Computed values

Crystal  Symmetry  System  Method  Remark  Result
Ta₆C₅  C2/m  -  PET-MAD-S 1.6 (machine-learned potential)  -  mean atomic volume 12.0 Å3/atom
La₃Pt₄Ge₂  C2/m  Geᵢ⁰, 27-atom host supercell  BEEF-vdW  -  density of states within about 0.4 eV of the Fermi energy 0.563 states/eV per atom
ordered Zr₀.₅Ti₀.₅Se₂  C2/m  2D form, thickness of 2 layers  r2SCAN  -  ionization energy 5.61 eV
Cd2HfTiO6  R3  -  LDA+U  doubtful: it includes the strain energy of another functional's geometry  mixing energy relative to CdHfO₃ and CdTiO₃ in the R3̄ structure 2.891 meV/atom
TaNO  C2/m  (001) slab, 6.4 Å thick  SevenNet-l3i5 (machine-learned potential)  -  surface energy σ 1.10 J/m2
Ca₃PdIn₃Ge₂  P31m  As_{Ge}, 1 of 6 replaced  r2SCAN  -  unit-cell parameter a 7.376 Å; c 4.394 Å; average distance from the impurity site to the 9 nearest atoms 3.044 Å; relative change in volume per atom 0.086 %
LaPd₂O₄  I4₁/a  Oᵢ⁰, 28-atom host supercell  HSE06  -  density of states within about 0.4 eV of the Fermi energy 0.222 states/eV per atom
W6Ag  R-3  (11-20) surface, 11.9 Å film  PET-OMAD-S (machine-learned potential)  -  surface energy σ 3.99 J/m2
copper germanate (CuGeO₃)  C2/m  -  rVV10  not the ground state  magnetic moment per atom 0.20 μB/atom
NiAs-type titanium monosulfide  -  -  MS-PBEl  -  density of states within about 0.4 eV of the Fermi energy 0.581 states/eV per atom
Sn₄SbP₂  R3̄m  (101̄1) slab, 10.5 Å thick  optB88-vdW  -  density of states within about 0.2 eV of the Fermi energy 0.434 states/eV per atom
La₃CoAl₃Si₂  P6̄2m  (101̄0) slab, 6.1 Å thick  r2SCAN  -  density of states within about 0.2 eV of the Fermi energy 0.747 states/eV per atom
FeCoNi₂  P3̄m1  (101̄0) slab, 6.4 Å thick  PBEsol  -  magnetic moment per atom 1.44 μB/atom
Zr₂PS₂  R3̄m  2D form, 1 ML  LDA  -  density of states within about 0.2 eV of the Fermi energy 0.395 states/eV per atom
Rb₂PdBrCl₂I  Amm2  -  rMGGAC  doubtful  electron effective mass m* 0.97 m_0
SnZnGe₂O₆  R3  -  LDA  -  density of states within about 0.4 eV of the Fermi energy 0.127 states/eV per atom
double perovskite Ba₂MoNiO₆  Fm3̄m  Mo_{Ni}⁰, 40-atom host supercell  optPBE-vdW  not the ground state  total magnetic moment per cell 7.999 Bohr magnetons; maximum local spin moment 1.498 Bohr magnetons
MgPbSSe  P-6m2  (11-20) surface, 7.9 Å film  SevenNet-0 (machine-learned potential)  -  surface energy σ 0.13 J/m2
3R-copper aluminum oxide  -  H_{O}, 1 of 14 replaced  r²SCAN+D3(BJ)-ATM  -  substitution energy 6.36 eV
vanadium digermanide (VGe₂)  I4/mmm  (100) slab, 8.1 Å thick  PET-OMat-S (machine-learned potential)  -  surface energy σ 1.52 J/m2
Y₄Bi₃PS₄  I4̄2m  -  r2SCAN  doubtful  density of states within about 0.4 eV of the Fermi energy 0.058 states/eV per atom; mixing energy relative to YBiS and YPS in the P4/nmm structure 9.489 meV/atom
U₄SbPN₄  Cmmm  -  SevenNet-l3i5 (machine-learned potential)  -  transverse sound velocity vt of the polycrystalline aggregate 1.743 km s⁻¹; θD^el 224.9 K
Pb₂CdSnSe₄  R3m  (112̄0) slab, 4.2 Å thick  HSE12  -  theoretical E_gap 2.43 eV
Ta₃VN₄  P6̄m2  (112̄0) slab, 4.3 Å thick  PBEsol  -  E_vac − EF 4.08 eV